First-principles data

When Be8Cd15O24Zr (space group P1) is calculated with r2SCAN, the total magnetic moment per atom is 0.00 μB/atom. We ran r2SCAN on a dilute Mo solute in YZrN2 (space group R-3m) and found that its solution energy of Mo is 0.75 eV, its enthalpy of solution of Mo at saturation is 0.75 eV and its ΔV_rel(Mo) is -4.3 Å³. We ran r2SCAN on Bi2GeO5 (space group Cmc21) and found that its mass density is 8.09 g/cm3, its energy relative to the most stable decomposition products is 9 meV/atom and its cohesive energy of the solid is 4.36 eV/atom. We ran r2SCAN on rubidium tantalate (space group R3m) and found that its mass density is 7.88 g/cm3 and its cohesive energy of the solid is 6.25 eV/atom. When MgN2Ti (space group R-3m) is calculated with PBEsol, the average volume per atom is 9.7 Å³ per atom. When ThSbTe (space group P4/nmm) is calculated with r2SCAN, the bulk modulus B is 73 GPa. We ran PBEsol on Ge2Os2Th (space group I4/mmm) and found that its bulk modulus B is 183 GPa. We ran r2SCAN+rVV10 on K3Au3Sb2 (space group R-3m) and found that its formation energy per atom is -0.51 eV/atom.